Calculated properties

Q: What does vdW-DF3-opt2 give for trigonal Hg2S3Se3Zn4 (P3m1, no. 156)?
A: The CBM effective mass is 0.05 mₑ.

Q: What does DFT-r2SCAN give for orthorhombic MgNOY (Pmc2_1, no. 26)?
A: The CBM effective mass is 0.32 mₑ.

Q: What does DFT-PBEsol give for trigonal Be4CdHgS6 (P3m1, no. 156)?
A: The CBM effective mass is 0.33 mₑ.

Task: estimate the DFT (LDA) result for rhombohedral HgPbSe2 (R3m, no. 160).
Answer: CBM effective mass 0.42 mₑ

Task: estimate the DFT-r2SCAN result for trigonal Be2Bi2KLi (P-3m1, no. 164) (remark: doubtful).
Answer: CBM effective mass 0.17 mₑ

Task: estimate the DFT-PBEsol result for PGaSO6 (P312).
Answer: CBM effective mass 0.55 mₑ

Task: estimate the DFT-HSE06 result for rhombohedral Cl6LaLi2Na (R3, no. 146) (remark: doubtful).
Answer: CBM effective mass 2.79 mₑ

Q: What does HISS give for cubic C3Y4 (I-43d, no. 220)?
A: The CBM effective mass is 0.27 mₑ.

Q: What does DFT-r2SCAN give for orthorhombic scandium orthoarsenate (Cmmm, no. 65)?
A: The CBM effective mass is 0.37 mₑ.

Q: What does DFT-r2SCAN give for cubic Ba2HfO6Pd (Fm-3m, no. 225) (remark: doubtful)?
A: The CBM effective mass is 0.43 mₑ.

Q: What does HISS+SOC give for rhombohedral B2CaO6Zr (R-3c, no. 167)?
A: The CBM effective mass is 1.81 mₑ.

Task: estimate the DFT (LDA) result for CsRbLi4Sb2 (Pmm2).
Answer: CBM effective mass 0.23 mₑ

Task: estimate the rev-vdW-DF2 result for monoclinic Ca4CdSrTe6 (C2/m, no. 12) (remark: doubtful).
Answer: CBM effective mass 0.81 mₑ

Task: estimate the r2SCAN+D3(BJ) result for trigonal HfS5SeZr2 (P3m1, no. 156).
Answer: CBM effective mass 0.66 mₑ

Q: What does AM05 give for hexagonal CdPbSSe (P6_3mc, no. 186)?
A: The CBM effective mass is 0.24 mₑ.

Q: What does DFT-PBEsol give for LuRhF6 (R-3) (remark: doubtful)?
A: The CBM effective mass is 1.58 mₑ.

Task: estimate the DFT-r2SCAN result for orthorhombic GaHI (Immm, no. 71) (remark: doubtful).
Answer: CBM effective mass 0.35 mₑ

Q: What does DFT-PBEsol give for triclinic F3Ge3O4P (P1, no. 1) (remark: doubtful)?
A: The CBM effective mass is 1.34 mₑ.

Task: estimate the DFT-PBEsol result for tetragonal Cd2InLiS4 (I-42m, no. 121).
Answer: CBM effective mass 0.20 mₑ

Q: What does rVV10 give for rhombohedral AuCs3K2Sb2 (R-3m, no. 166)?
A: The CBM effective mass is 0.18 mₑ.

Task: estimate the DFT-r2SCAN result for ZnTiTeO6 (P312).
Answer: CBM effective mass 0.53 mₑ

Task: estimate the mTASK result for KInRuH6 (P312).
Answer: CBM effective mass 0.85 mₑ

Q: What does TASK give for cubic Be3HgS4 (P-43m, no. 215)?
A: The CBM effective mass is 0.24 mₑ.

Task: estimate the DFT-HSE06 result for cubic GeIrLiZr (F-43m, no. 216).
Answer: CBM effective mass 0.48 mₑ

Task: estimate the AM05 result for monoclinic Al2O7Si2 (C2/m, no. 12).
Answer: CBM effective mass 0.42 mₑ

Q: What does DFT-r2SCAN give for trigonal F6LiNaZr (P312, no. 149) (remark: doubtful)?
A: The CBM effective mass is 5.97 mₑ.

Task: estimate the DFT-HSE06 result for InAl3N2P2 (P3m1).
Answer: CBM effective mass 0.19 mₑ

Task: estimate the DFT-r2SCAN result for tetragonal AgCsS (P4/nmm, no. 129).
Answer: CBM effective mass 0.26 mₑ

Q: What does r2SCAN+D3(BJ)-ATM give for rhombohedral Mg5S4Te (R3m, no. 160)?
A: The CBM effective mass is 0.27 mₑ.

Task: estimate the DFT-PBEsol result for Ga4AlP3As2 (Imm2) (remark: doubtful).
Answer: CBM effective mass 0.34 mₑ

Q: What does MS0 give for MgCdAg2Sc2Te6 (P1) (remark: doubtful)?
A: The CBM effective mass is 0.93 mₑ.

Task: estimate the DFT-r2SCAN result for rhombohedral Be2S5Zn3 (R3m, no. 160).
Answer: CBM effective mass 0.42 mₑ